Computed values

We ran binary-encounter-Bethe (BEB) theory on G0W0 levels//ωB97X-D3(BJ) on gaseous GaCl(AsH3) (name: (arsine)chlorogallium) (remark: not checked against measurements) and found that its Maxwellian electron-impact ionization rate coefficient at Te = 2 eV is 5.2e-16 m³/s, its Maxwellian electron-impact ionization rate coefficient at Te = 3 eV is 3.9e-15 m³/s, its Maxwellian electron-impact ionization rate coefficient at Te = 5 eV is 2.3e-14 m³/s and its Maxwellian electron-impact ionization rate coefficient at Te = 10 eV is 1.1e-13 m³/s.

We ran binary-encounter-Bethe (BEB) theory on G0W0 levels//ωB97X-D3(BJ) on gaseous LaCl3(SMe2) (name: trichloro(dimethyl sulfide)lanthanum) (remark: not checked against measurements) and found that its Maxwellian electron-impact ionization rate coefficient at Te = 2 eV is 6.7e-16 m³/s, its Maxwellian electron-impact ionization rate coefficient at Te = 3 eV is 5.8e-15 m³/s, its Maxwellian electron-impact ionization rate coefficient at Te = 5 eV is 3.8e-14 m³/s and its Maxwellian electron-impact ionization rate coefficient at Te = 10 eV is 1.9e-13 m³/s.

We ran binary-encounter-Bethe (BEB) theory on G0W0 levels//ωB97X-D3(BJ) on gaseous Ni(CO)2(NMe3) (name: dicarbonyl(trimethylamine)nickel) (remark: not checked against measurements) and found that its Maxwellian electron-impact ionization rate coefficient at Te = 2 eV is 1.1e-15 m³/s, its Maxwellian electron-impact ionization rate coefficient at Te = 3 eV is 5.7e-15 m³/s, its Maxwellian electron-impact ionization rate coefficient at Te = 5 eV is 2.9e-14 m³/s and its Maxwellian electron-impact ionization rate coefficient at Te = 10 eV is 1.4e-13 m³/s.

When gaseous Ag(dmae) (name: (2-dimethylaminoethoxo)silver) is calculated with binary-encounter-Bethe (BEB) theory on G0W0 levels//ωB97X-D3(BJ) (remark: not checked against measurements), the Maxwellian electron-impact ionization rate coefficient at Te = 2 eV is 1e-15 m³/s, the Maxwellian electron-impact ionization rate coefficient at Te = 3 eV is 6.3e-15 m³/s, the Maxwellian electron-impact ionization rate coefficient at Te = 5 eV is 3.4e-14 m³/s and the Maxwellian electron-impact ionization rate coefficient at Te = 10 eV is 1.6e-13 m³/s.

When gaseous Rh(PF3) (name: (trifluorophosphine)rhodium) is calculated with binary-encounter-Bethe (BEB) theory on G0W0 levels//ωB97X-D3(BJ) (remark: not checked against measurements), the Maxwellian electron-impact ionization rate coefficient at Te = 2 eV is 6.5e-16 m³/s, the Maxwellian electron-impact ionization rate coefficient at Te = 3 eV is 4e-15 m³/s, the Maxwellian electron-impact ionization rate coefficient at Te = 5 eV is 2.1e-14 m³/s and the Maxwellian electron-impact ionization rate coefficient at Te = 10 eV is 9.3e-14 m³/s.

When gaseous Mo(NMe2)3 (name: tris(dimethylamido)molybdenum) is calculated with binary-encounter-Bethe (BEB) theory on G0W0 levels//ωB97X-D3(BJ) (remark: not checked against measurements), the Maxwellian electron-impact ionization rate coefficient at Te = 2 eV is 2.1e-15 m³/s, the Maxwellian electron-impact ionization rate coefficient at Te = 3 eV is 1.2e-14 m³/s, the Maxwellian electron-impact ionization rate coefficient at Te = 5 eV is 5.9e-14 m³/s and the Maxwellian electron-impact ionization rate coefficient at Te = 10 eV is 2.6e-13 m³/s.

We ran binary-encounter-Bethe (BEB) theory on G0W0 levels//ωB97X-D3(BJ) on gaseous ZrCp2 (name: bis(cyclopentadienyl)zirconium) (remark: not checked against measurements) and found that its Maxwellian electron-impact ionization rate coefficient at Te = 2 eV is 4.6e-15 m³/s, its Maxwellian electron-impact ionization rate coefficient at Te = 3 eV is 1.9e-14 m³/s, its Maxwellian electron-impact ionization rate coefficient at Te = 5 eV is 7.4e-14 m³/s and its Maxwellian electron-impact ionization rate coefficient at Te = 10 eV is 2.8e-13 m³/s.

We ran binary-encounter-Bethe (BEB) theory on Hartree-Fock orbitals with an ωB97M-V threshold on gaseous As(NH2)(OtBu)2 (name: aminobis(tert-butoxy)arsine) (remark: not checked against measurements) and found that its Maxwellian electron-impact ionization rate coefficient at Te = 2 eV is 4.8e-16 m³/s, its Maxwellian electron-impact ionization rate coefficient at Te = 3 eV is 4.2e-15 m³/s, its Maxwellian electron-impact ionization rate coefficient at Te = 5 eV is 3.1e-14 m³/s and its Maxwellian electron-impact ionization rate coefficient at Te = 10 eV is 1.8e-13 m³/s.

When gaseous Ge(OH)(hfac) (name: (hexafluoroacetylacetonato)(hydroxo)germanium) is calculated with binary-encounter-Bethe (BEB) theory on G0W0 levels//ωB97X-D3(BJ) (remark: not checked against measurements), the Maxwellian electron-impact ionization rate coefficient at Te = 2 eV is 2.6e-16 m³/s, the Maxwellian electron-impact ionization rate coefficient at Te = 3 eV is 2.4e-15 m³/s, the Maxwellian electron-impact ionization rate coefficient at Te = 5 eV is 1.9e-14 m³/s and the Maxwellian electron-impact ionization rate coefficient at Te = 10 eV is 1.2e-13 m³/s.

When gaseous InMeBr (name: bromo(methyl)indium) is calculated with binary-encounter-Bethe (BEB) theory on G0W0 levels//ωB97X-D3(BJ) (remark: not checked against measurements), the Maxwellian electron-impact ionization rate coefficient at Te = 2 eV is 6.8e-16 m³/s, the Maxwellian electron-impact ionization rate coefficient at Te = 3 eV is 4.4e-15 m³/s, the Maxwellian electron-impact ionization rate coefficient at Te = 5 eV is 2.4e-14 m³/s and the Maxwellian electron-impact ionization rate coefficient at Te = 10 eV is 1e-13 m³/s.

When gaseous LaOBr (name: bromooxolanthanum) is calculated with binary-encounter-Bethe (BEB) theory on G0W0 levels//ωB97X-D3(BJ) (remark: not checked against measurements), the Maxwellian electron-impact ionization rate coefficient at Te = 2 eV is 8e-16 m³/s, the Maxwellian electron-impact ionization rate coefficient at Te = 3 eV is 5.3e-15 m³/s, the Maxwellian electron-impact ionization rate coefficient at Te = 5 eV is 2.7e-14 m³/s and the Maxwellian electron-impact ionization rate coefficient at Te = 10 eV is 1.1e-13 m³/s.

We ran binary-encounter-Bethe (BEB) theory on G0W0 levels//ωB97X-D3(BJ) on gaseous Mo(C2H4)(CO)4 (name: tetracarbonyl(ethylene)molybdenum) (remark: not checked against measurements) and found that its Maxwellian electron-impact ionization rate coefficient at Te = 2 eV is 1.1e-15 m³/s, its Maxwellian electron-impact ionization rate coefficient at Te = 3 eV is 6.6e-15 m³/s, its Maxwellian electron-impact ionization rate coefficient at Te = 5 eV is 3.5e-14 m³/s and its Maxwellian electron-impact ionization rate coefficient at Te = 10 eV is 1.7e-13 m³/s.